Calculated properties

## LaPt (space group Fm-3m, cubic), (1 1 0) face, 8.4 Å thick film
GGA-PBEsol results
work function: 3.4 eV

## MgCdZn2Se4 (space group Pmm2, orthorhombic), neutral Se self-interstitial, 32-atom simulation cell
HSE results
largest shift of a host atom: 1.208 Å

## CdSnSb2 (space group I-42d)
MACE-MPA-0 (machine-learned potential) results
volume: 36 Å³/atom

## Ta5WCo4 (space group P4/mmm, tetragonal)
r²SCAN results
density of states within about 0.4 eV of the Fermi level: 1.093 states/eV per atom

## BaRhZn2 (space group R3m, rhombohedral)
GGA-PBEsol results
formation energy: -0.3 eV/atom

## zinc-blende SiGe (space group F-43m, cubic), Au-for-Si substitution, dopant: Au, 12.5%
GGA-PBEsol results
calculated gap between filled and empty levels: 0.000 eV

## Sc6ZrS8 (space group Fm-3m, cubic), neutral S self-interstitial, 30-atom simulation cell
GGA-PBEsol results
density of states within about 0.4 eV of the Fermi level: 0.432 states/eV per atom

## Co3Cu2 (space group R-3m, rhombohedral)
GGA-PBEsol results
formation energy: 0.1 eV/atom

## α-molybdic oxide (space group Pnma, orthorhombic), Gd-for-Mo substitution, dopant: Gd, 25%
HSE06+SOC results
calculated widest gap near the Fermi level: 2.196 eV
calculated gap between filled and empty levels: 2.196 eV
net spin moment of the cell: 5.951 μB
largest spin moment on one atom: 6.805 μB
largest orbital moment on one atom, in size: 0.011 μB
expt.: undoped MoO3 (Pnma): band gap 2.9 eV

## MoSi (space group P4/nmm, tetragonal), neutral Si antisite on the Mo site, Mo-rich case, periodic cell with 32 atoms
SG4 results
remark: doubtful: it includes the strain energy of another functional's geometry
formation energy: 3.0 eV

## Ag2AlF5, film, in (010) orientation,, ~14 Å thick, indexed on the ordered crystal's axes, outermost F replaced by H
HSEsol results
ionization potential: 6.6 eV

## CaO4Cl2, atomically thin sheet
LDA results
electron affinity: 2.1 eV

## V4GeSiN2 (space group P-6m2, hexagonal)
PET-OMat-S (machine-learned potential) results
formation energy: -0.8 eV/atom

## Ta3Nb2N5 (space group P-6m2, hexagonal), C-for-N substitution (next to 6 Nb), dopant: C, 20%
PBEsol+DMFT results
largest lasting moment of a d shell in the paramagnet: 0.045 μB
largest instantaneous moment of a d shell: 1.624 μB

## HfAuN, film, in (010) orientation,, ~10 Å thick, indexed on the ordered crystal's axes, outermost Au replaced by Ag
r²SCAN results
remark: doubtful
density of states within about 0.2 eV of the Fermi level: 0.314 states/eV per atom

## TiFe2In (space group P4/mmm), (110) surface, 6.4 Å film
GGA-PBEsol results
remark: doubtful
work function: 4.6 eV

## GeSb4Se4 (space group P-3m1, trigonal)
LDA results
formation energy: -0.2 eV/atom

## Ta2MnCo (space group P4/mmm, tetragonal), neutral Mn vacancy defect, 32-atom supercell, referenced to the pure elements
r²SCAN results
formation energy: 2.0 eV

## FePt4Zn (space group P4/mmm, tetragonal), (1 1 0) face, 5.8 Å thick film
GGA-PBEsol results
magnetic moment: 0.6 μB/atom

## NbSe2Cl2 (space group P-1, triclinic), atomically thin sheet, number of layers: 1
HSE06+D3 results
calculated smallest direct gap: 2.169 eV

## Fe4Si5Ge3 (space group C2, monoclinic)
TPSSh results
calculated band gap: 0.7 eV

## SrAu2Sn2 (space group P21/m, monoclinic), (0 1 0) face, 9.2 Å thick film
r²SCAN+SOC results
work function: 3.9 eV

## keatite (silicon dioxide) (space group P43212, tetragonal), Pd-for-Si substitution (site 1 of 2), 1 in every 12 substituted
TM results
remark: doubtful: it includes the strain energy of another functional's geometry
substitution energy: 10.2 eV

## Fe2Co3Sb4 (space group Cm)
r²SCAN results
density of states within about 0.4 eV of the Fermi level: 0.605 states/eV per atom
spin polarisation near the Fermi level: -22.20 %
largest spin moment on one atom: 2.935 μB